Calculated properties

DFT (r2SCAN) gives RbTeS2 (P1) (remark: doubtful) a m<sub>h</sub>* (harmonic average over directions) of 0.922 m_e. DFT (PBEsol) predicts that InGaWO<sub>6</sub> (P-42<sub>1</sub>m) has a m<sub>h</sub>* (harmonic average over directions) of 1.851 m_e, a Voigt–Reuss–Hill shear modulus of 84.73 GPa, an E<sub>Hill</sub> of 222.5 GPa, a C<sub>11</sub> of 249.9 GPa and a C<sub>12</sub> of 175.6 GPa. r2SCAN+rVV10 predicts that PbSbO2I (Cmcm) (remark: doubtful) has a m<sub>h</sub>* (harmonic average over directions) of 0.867 m_e. DFT (r2SCAN) predicts that HgMg<sub>2</sub>CdTe<sub>4</sub> (Cm) has a m<sub>h</sub>* (harmonic average over directions) of 0.224 m_e and an enthalpy of mixing ΔH<sub>mix</sub> from the R3m end members HgCd<sub>3</sub>Te<sub>4</sub> and HgMg<sub>3</sub>Te<sub>4</sub> of 1.310 meV per atom. r2SCAN+D4+SOC predicts that In<sub>6</sub>Ga<sub>2</sub>TeSe<sub>7</sub> (Cm) has a m<sub>h</sub>* (harmonic average over directions) of 0.256 m_e. r2SCAN-L predicts that BeZn<sub>2</sub>Hg<sub>2</sub>Te<sub>5</sub> (Pm) has a m<sub>h</sub>* (harmonic average over directions) of 0.163 m_e and a median photon energy of the optical transitions of 3.767 eV. DFT (PBEsol) gives Mg2CdZn2Te5 (I-4m2) a m<sub>h</sub>* (harmonic average over directions) of 0.280 m_e, a Voigt–Reuss–Hill shear modulus of 15.73 GPa, an E<sub>Hill</sub> of 41.98 GPa, a C<sub>11</sub> of 68.09 GPa and a C<sub>12</sub> of 22.36 GPa. DFT (PBEsol) predicts that Ca<sub>2</sub>MgMoO<sub>6</sub> (Fm-3m) (remark: doubtful) has a m<sub>h</sub>* (harmonic average over directions) of 1.277 m_e. DFT (r2SCAN) predicts that Fe<sub>4</sub>Sb<sub>4</sub>Se<sub>3</sub>S (P1) (remark: doubtful) has a m<sub>h</sub>* (harmonic average over directions) of 0.985 m_e. DFT (PBEsol) gives Cd<sub>2</sub>HgZn<sub>2</sub>S<sub>5</sub> (Cm) a m<sub>h</sub>* (harmonic average over directions) of 0.264 m_e, a Voigt–Reuss–Hill shear modulus of 22.41 GPa, an E<sub>Hill</sub> of 60.50 GPa, a Poisson's ratio from the Hill-averaged bulk and shear moduli of 0.350 and a longitudinal sound speed in the polycrystalline material of 4.277 km/s. PBEsol+D3 gives K3ZnH5 (I4/mcm) a m<sub>h</sub>* (harmonic average over directions) of 1.422 m_e. SCAN+rVV10 gives GeSSe (P2<sub>1</sub>/c) (remark: doubtful) a m<sub>h</sub>* (harmonic average over directions) of 0.766 m_e. r2SCAN+SOC gives In<sub>2</sub>TeS (R3m) (remark: doubtful) a m<sub>h</sub>* (harmonic average over directions) of 0.526 m_e. mTASK predicts that Mg<sub>3</sub>BeCd<sub>2</sub>Se<sub>6</sub> (P1) has a m<sub>h</sub>* (harmonic average over directions) of 0.592 m_e. vdW-DF-cx predicts that InGeTe<sub>3</sub> (P-31m) (remark: doubtful: the gap is so narrow that the bands may be inverted) has a m<sub>h</sub>* (harmonic average over directions) of 0.226 m_e. DFT (r2SCAN) gives Ba2N6BrCl (Pm) (remark: doubtful) a m<sub>h</sub>* (harmonic average over directions) of 5.869 m_e. AM05 gives CaMgC3 (Pmn21) a m<sub>h</sub>* (harmonic average over directions) of 1.349 m_e, a Voigt–Reuss–Hill shear modulus of 27.21 GPa, an E<sub>Hill</sub> of 72.60 GPa, a highest zone-center phonon frequency of the computed cell of 1766 1/cm, a Poisson's ratio from the Hill-averaged bulk and shear moduli of 0.334 and a longitudinal sound speed in the polycrystalline material of 6.883 km/s. OFR2 gives MoSeTe (Pnnm) a m<sub>h</sub>* (harmonic average over directions) of 1.321 m_e. rev-vdW-DF2 gives Ba<sub>6</sub>PtS<sub>5</sub> (C2/m) (remark: doubtful) a m<sub>h</sub>* (harmonic average over directions) of 0.912 m_e. hybrid DFT (HSE06) gives a sheet of PbGeI4 (C2/m) (2 layers) (remark: doubtful) a m<sub>h</sub>* (harmonic average over directions) of 0.789 m_e. DFT (PBEsol) predicts that Fr<sub>2</sub>Na<sub>3</sub>I<sub>5</sub> (C2/m) has a m<sub>h</sub>* (harmonic average over directions) of 0.960 m_e, a Voigt–Reuss–Hill shear modulus of 5.74 GPa, an E<sub>Hill</sub> of 15.00 GPa, a Poisson's ratio from the Hill-averaged bulk and shear moduli of 0.305 and a longitudinal sound speed in the polycrystalline material of 2.147 km/s. DFT (r2SCAN) predicts that RbCdBiBr<sub>2</sub>Cl<sub>4</sub> (C2) has a m<sub>h</sub>* (harmonic average over directions) of 4.048 m_e and an enthalpy of mixing ΔH<sub>mix</sub> from the P312 end members RbCdBiBr<sub>6</sub> and RbCdBiCl<sub>6</sub> of -1.122 meV per atom. DFT (r2SCAN) predicts that BaMgAsH (P3m1) has a m<sub>h</sub>* (harmonic average over directions) of 0.608 m_e. hybrid DFT (HSE06) predicts that ZnSiP2 (Fdd2) has a m<sub>h</sub>* (harmonic average over directions) of 0.306 m_e. Experimentally, ZnSiP2 (I-42d) has a hole mass of 0.4 m_e (300 K, Hall effect). r2SCAN+D3(BJ) gives a sheet of β-InSe (P63/mmc) (2 layers) a m<sub>h</sub>* (harmonic average over directions) of 3.136 m_e. DFT-LDA predicts that Ag<sub>2</sub>SnTiS<sub>4</sub> (Pmn2<sub>1</sub>) (remark: doubtful) has a m<sub>h</sub>* (harmonic average over directions) of 0.980 m_e. PBEsol+U gives ZnSiSbAs (I2<sub>1</sub>2<sub>1</sub>2<sub>1</sub>) a m<sub>h</sub>* (harmonic average over directions) of 0.104 m_e, a Voigt–Reuss–Hill shear modulus of 35.89 GPa, an E<sub>Hill</sub> of 90.69 GPa, a highest zone-center phonon frequency of the computed cell of 362.3 1/cm, a Poisson's ratio from the Hill-averaged bulk and shear moduli of 0.263 and a longitudinal sound speed in the polycrystalline material of 4.727 km/s. GLLB-SC gives Ca<sub>3</sub>Y<sub>3</sub>P<sub>3</sub>Te<sub>2</sub>S (Cm) a m<sub>h</sub>* (harmonic average over directions) of 0.481 m_e. DFT-LDA predicts that Li2MgCd3Sc2Te8 (C2) (remark: doubtful) has a m<sub>h</sub>* (harmonic average over directions) of 0.823 m_e. DFT (r2SCAN) gives Cs<sub>2</sub>CdAsH (P2<sub>1</sub>/m) a m<sub>h</sub>* (harmonic average over directions) of 2.988 m_e. vdW-DF3-opt2 predicts that Mg<sub>2</sub>Hg<sub>2</sub>SeTe<sub>3</sub> (Pm) has a m<sub>h</sub>* (harmonic average over directions) of 0.259 m_e. rev-vdW-DF2 predicts that Sn3O4 (P21/c) has a m<sub>h</sub>* (harmonic average over directions) of 2.763 m_e.